First-principles data

HSE predicts that trigonal Sr2Mg12Sn7 (space group P-3) has a calculated SOC-corrected band gap of 0.00 eV. r²SCAN predicts that rhombohedral Cm4Si3S12 (space group R3c) has a principal EFG component Vzz at the Si site of 2.01 ×10²¹ V/m² and a η of the EFG at Si of 0.77. r²SCAN gives rhombohedral GaAl2Ge (space group R3m) an unscreened Drude ħω_p of 6.73 eV, a minimum unscreened ħω_p over polarizations of 6.38 eV, an energy of the lowest plasmon mode of 15.07 eV, a LSPR quality factor −ε′/ε″ (λ = 633 nm) of 0.41, a total solar absorptance of an opaque surface of 31 % and a visible light transmission (VLT) through a 10 nm film of 12 %. r2SCAN+rVV10 predicts that monoclinic C8H18Cu2I2N2 (space group P2_1/c) has an electron effective mass along a direction 6° from [100] of 0.93 mₑ, an electron m* (∥ b) of 0.96 mₑ and an electron effective mass at 6° from the normal to the ab plane of 3.6 mₑ.